Computed values

rev-vdW-DF2 gives an ordered monolayer of the phosphonic acid C12H27O3P (R-PO(OH)2 → RPO3H* + H*, R = dodecyl, H* on a surface anion) on bare monoclinic HfO2(001) (2.53 molecules per nm², 2 per cell) (remark: this kind of calculation missed its lab check; protons moved, so the layer isn't quite the equation's product; includes a rearrangement of the surface) a monolayer thickness (top atom of the uncoated surface to top atom of the molecules, excluding H) of 9.0 angstrom.
r2SCAN predicts that an O atom (bonded to 2 Ga and 1 Zn; 3.53 Å from the defect) at an O vacancy (charge +2; the missing O was bonded to 1 In and 2 Ga; nearest metals In at 2.0 Å, Ga at 2.7 Å, Ga at 3.0 Å, Ga at 3.2 Å and Ga at 3.7 Å) in amorphous InGaZnO4 of low density (4.75 g/cm³) (remark: such values missed their lab check; a learned potential made the glass; includes a lasting rearrangement of the glass) has a nuclear quadrupole coupling constant C_Q of ¹⁷O of 4.16 MHz and an asymmetry parameter η of the electric field gradient tensor of 0.70.
transition-state theory on r2SCAN+rVV10 gives the reaction O-H* + Ru(EtCp)2 → O-Ru(EtCp)* + EtCpH (Ru(EtCp)2 = bis(ethylcyclopentadienyl)ruthenium) at a full inhibitor layer of (dimethylamino)trimethylsilane (bound by SiMe3(NMe2) + H* → SiC3H9* + C2H7N; 0.7 per nm²) on methylated amorphous SiO2 (a model of SiOCH), with 2.8 Si-CH3 and 1.4 OH per nm² (1.45 nm² cell, gas at 10 Pa) (remark: not checked against measurements; one patch of a glass that a learned potential made; the slab may have a lower form; with estimated vibrations) a log10(k_des/s⁻¹) of the gaseous product at 250 °C of 6.6 and a log10 of the fraction of impinging molecules that react at 250 °C of -23.3.
r2SCAN-D4//ωB97X-D3(BJ) predicts that the reaction Sc(OH)3(g) + e⁻ → Sc(OH)2⁺(g) + OH(g) + 2e⁻ (remark: not checked against measurements) has a 0 K thermochemical threshold energy of 11.22 eV.
rev-vdW-DF2 predicts that the dissociation of adsorbed Al(C2H5)(CH3) into adsorbed Al(CH3) and C2H5 on the Al-terminated Al3Ti(110) surface (remark: this method missed its lab check; no saddle, as the path falls straight to the products) has an E_max(proposed path) − E(adsorbed reactant) of 0.02 eV.
ωB97M-V//ωB97X-D3(BJ) predicts that the gas-phase dissociative electron attachment e⁻ + Ti(NMe2)2(OH)2 → Ti(NMe2)(OH)2⁻ + NMe2 (remark: not checked against measurements; a ground state's spin is unsure) has a 0 K thermochemical threshold energy of 2.87 eV.
optB88-vdW//rev-vdW-DF2 gives the elementary step HCOOH* + * → COOH* + H* on Ru(0001) (remark: not checked against measurements) a reaction energy with each species adsorbed separately of -0.64 eV.
PBEsol predicts that aluminum atoms randomly occupying molybdenum lattice sites in Mo [Im-3m] (6.0 per 100 lattice sites) has a minimum Al–Al nearest-neighbor distance of 2.72 angstrom, a minimum interatomic distance r_min for Al-Mo pairs of 2.67 angstrom and a minimum Mo–Mo nearest-neighbor distance of 2.62 angstrom.
r2SCAN+rVV10 gives one Na atom on suspended single-layer 1H-MoTe2 containing one Mo vacancy (remark: not checked against measurements; assumes that the spin changes freely) a penetration barrier through the sheet from the landing site of 1.45 eV.
PBEsol ΔSCF on r2SCAN+rVV10 geometries predicts that an F atom (bonded to Al of the surface) of reacted CF2 (split into CF (on Al and O) and F (on Al)) on clean α-Al2O3(0001) surface (coverage 0.73 per nm²) (remark: its lab check passed, but had no case like this; other products may be lower) has a F 1s core-electron binding energy (CEBE) from the adsorbate-free substrate's vacuum level on a scale anchored to one measured line of 689.70 eV.
PBEsol at r2SCAN's lattice predicts that a pair made of a substitutional Al dopant and a substitutional B dopant in diamond cubic Si (charge -1, C3v symmetry, local vibrational mode: the only one, 2-fold degenerate) has a harmonic vibrational frequency (64-site supercell, single k-point) of 641 cm-1.
r2SCAN+rVV10 predicts that one NH3 molecule in organosilicate glass (SiCOH) in porous form (methyl:Si = 2:3, cell formula Si27C18O45H54) (at one cell's lowest site, centred 2.56 Å from the nearest atom of the undisturbed glass, closest contact H to O 2.30 Å, at rest) (remark: the glass is a bond-switching model) has a maximum guest harmonic frequency in the frozen-host approximation of 3550 cm-1, a 2nd highest harmonic normal-mode frequency of the gas species with the glass network fixed of 3540 cm-1, a rigid-host harmonic frequency ω of guest mode 3 (in descending order of frequency) of 3430 cm-1, a 4th highest harmonic normal-mode frequency of the gas species with the glass network fixed of 1660 cm-1, a 5th highest harmonic normal-mode frequency of the gas species with the glass network fixed of 1640 cm-1 and a 6th highest harmonic normal-mode frequency of the gas species with the glass network fixed of 1090 cm-1.